| formula | space group | system | method | remark | highest Γ-point phonon frequency [cm⁻¹] |
|---|---|---|---|---|---|
| magnesium boronitride | P4/mmm | under 5 GPa pressure | PET-OMAD-S (machine-learned potential) | without LO-TO splitting | 1767 |